First-principles data

compound  symmetry  functional  highest polar LO phonon frequency [cm-1]
SnCaS<sub>3</sub>  R-3  r²SCAN  347